Computed values

Calculations on Ti(NMe2)4 adsorbed on bare RuAl(110) (non-dissociative adsorption, θ = 1.00 nm⁻²) with rev-vdW-DF2 yield a shortest bond from adsorbate N to surface Ru of 2.19 Å.
Calculations on NMe3 adsorbed on bare Ru(0001) (non-dissociative adsorption, θ = 0.99 nm⁻²) with r2SCAN+rVV10 yield a shortest bond from adsorbate N to surface Ru of 2.29 Å and a largest-magnitude change in C-N bond length on adsorption (signed) of 0.027 Å.